Computed values

[r2SCAN+rVV10] SnPbCa2Te4 [P4/mmm]: E above hull = 9 meV per atom, cohesive energy per atom = 3.77 eV/atom, ρ_calc = 5.83 g/cc, DFT+SOC formation energy = -1.116 eV/atom
[r2SCAN meta-GGA] IrRh2Cr [Amm2]: Cr-site μ_spin magnitude (incl. SOC) = 2.40 Bohr magnetons
[r2SCAN+U] Ni5Mg3O8 [R-3m]: modulus of elasticity in shear = 117 GPa, Young modulus = 292 GPa, lateral contraction ratio ν = 0.25, ρ_calc = 5.56 g/cc, B = 191 GPa, universal anisotropy factor AU = 0.01
[r2SCAN meta-GGA] Ga2RhNi [P4/mmm]: position of the reflectivity dip = 570 nm, dip reflectance = 47 %
[r2SCAN meta-GGA] PtRh2Ti3 [P4/mmm]: average QTAIM charge of Ti = 1.41 e, average QTAIM charge of Rh = -1.41 e, average QTAIM charge of Pt = -1.42 e
[r2SCAN meta-GGA] BaAuZn2Ga [Imm2]: worst-axis resistivity scaling figure of merit ρ0 × λ = 25.3 ×10⁻¹⁶ Ω m²
[r2SCAN meta-GGA] Pt2Mg3 [Immm]: spectral reflectance R(λ) at 450 nm = 49 %, spectral reflectance R(λ) at 550 nm = 45 %, spectral reflectance R(λ) at 633 nm = 50 %, spectral reflectance R(λ) at 650 nm = 52 %
[r2SCAN+rVV10] KAsSe2 [Cc]: calculated VBM–CBM gap = 1.77 eV
[r2SCAN meta-GGA] Y3Mg3PdPtCu [P-6]: principal component of the electric field gradient at the palladium site = 7.74 ×10²¹ V/m², electric field gradient asymmetry η at the palladium nucleus = 0.00, modulus of the palladium nuclear quadrupole coupling e²Qq/h = 124 MHz, highest NQR transition frequency for Pd = 37.1 MHz, principal component of the electric field gradient at the copper site = 0.56 ×10²¹ V/m², electric field gradient asymmetry η at the copper nucleus = 0.00
[r2SCAN+rVV10] Sn4AsTe3 [P4/mmm]: bulk modulus = 51 GPa
[r2SCAN+rVV10] Y4SiTe2Se [P2/m]: unscreened Drude plasma energy = 3.59 eV, smallest principal Drude plasma energy ħω_p = 2.88 eV, first (lowest) plasmon energy = 16.12 eV, absorptance averaged over the solar spectrum in the opaque limit = 61 %, light transmittance τv of a 10 nm layer = 49 %, width of the hyperbolic frequency range = 0.22 eV
[r2SCAN meta-GGA] InZn2Pd2 [P4/mbm]: modulus of the zinc nuclear quadrupole coupling e²Qq/h = 9.10 MHz, highest NQR transition frequency for Zn = 2.43 MHz, principal component of the electric field gradient at the indium site = 17.8 ×10²¹ V/m², electric field gradient asymmetry η at the indium nucleus = 0.00, modulus of the indium nuclear quadrupole coupling e²Qq/h = 333 MHz, highest NQR transition frequency for In = 55.4 MHz